Simulation summary

aluminium nitride, film with its surfaces parallel to the (11-20) planes, ~11 Å thick, outermost Al replaced by Sc; GGA-PBE; electron affinity 1.74 eV
Ga$_{2}$InSb$_{3}$(010) (space group No. 8), thickness t = 6.7 Å; r²SCAN; electron affinity 4.62 eV
ZnCdSe$_{2}$(11-20) (space group No. 160), thickness t = 4.2 Å; r²SCAN; electron affinity 3.60 eV
bulk Janus 3R-MoSSe, 2D form, 4-layer; optB86b-vdW (remark: doubtful); electron affinity 3.77 eV
β-cristobalite SiO2 (space group I-42d), (110) surface, 7.1 Å film; GGA-PBE; electron affinity 4.55 eV [experimental value: SiO2 (amorphous): electron affinity 0.9 eV (300 K, approximate)]
InAlN2 (space group P3m1), (11-20) surface, 9.9 Å film; GGA-PBEsol; electron affinity 4.33 eV
θ-aluminum(III) oxide(100), thickness t = 17.4 Å; GGA-PBEsol; electron affinity 2.67 eV [experimental value: Al2O3 (phase not stated): electron affinity 1.92 eV]
AlGaInAs$_{3}$(11-20) (space group No. 156), thickness t = 8.2 Å; r²SCAN; electron affinity 3.90 eV
ZnCdO$_{2}$(010) (space group No. 8), thickness t = 5.1 Å; HSE; electron affinity 4.27 eV
tetragonal hafnium(IV) oxide(100), thickness t = 7.2 Å; PBE+rVV10L; electron affinity 2.22 eV [experimental value: HfO2 (phase not stated): electron affinity 2.7 eV]
Ga2AlAs2Sb (space group Cm), (010) surface, 6.3 Å film; HSE06@PBE; electron affinity 4.50 eV
Sb$_{4}$SSe$_{2}$Te$_{3}$, 2D form; r²SCAN (remark: doubtful); electron affinity 4.51 eV
SnGeO$_{4}$(100) (space group No. 113), thickness t = 9.2 Å; r²SCAN; electron affinity 6.22 eV
B$_{3}$N$_{2}$P(100) (space group No. 44), thickness t = 6.9 Å; HSE06@PBE; electron affinity 3.88 eV
PbBrI (space group No. 160), 2D form, 3-layer; rSCAN (remark: doubtful); electron affinity 3.77 eV
wurtzite InN (space group P63mc), (11-20) surface, 3.5 Å film; vdW-DF-cx; electron affinity 4.15 eV [experimental value: InN (P63mc): electron affinity 5.8 eV (approximate value)]
Zn$_{4}$CdSe$_{5}$(100) (space group No. 119), thickness t = 8.2 Å; LDA; electron affinity 4.14 eV
Ga$_{2}$TeS, 2D form; GGA-PBEsol (remark: doubtful); electron affinity 3.88 eV
wurtzite CdS (space group P63mc), (11-20) surface, 12.4 Å film; GGA-PBEsol; electron affinity 4.44 eV [experimental value: CdS (P63mc): electron affinity 4.5 eV (approximate value)]
In2SnSiO7 (space group Cm), (010) surface, 13.3 Å film; GGA-PBEsol; electron affinity 5.00 eV
BiSbTe$_{3}$ (space group No. 160), 2D form, number of layers: 1; PBE+D3(BJ); electron affinity 4.27 eV
Ga$_{2}$InScO$_{6}$(10-10) (space group No. 164), thickness t = 8.6 Å; PBE+rVV10L; electron affinity 4.50 eV
SnGeSTe (space group R3m), (11-20) surface, 8.2 Å film; GGA-PBEsol; electron affinity 4.05 eV
H$_{2}$Al$_{2}$SO$_{3}$, 2D form; vdW-DF-C09 (remark: doubtful); electron affinity 0.99 eV